Compound, System, Functional, Maximum Rh–C bond distance in the adsorbate [Å], Longest carbon-carbon bond length in the adsorbate [Å]
Rh(MeCp)(chd) adsorbed on Rh(111) precovered with 5.7 NH per nm², "1.57 nm² cell, chd: 1,3-cyclohexadiene", rev-vdW-DF2, 2.32, 1.54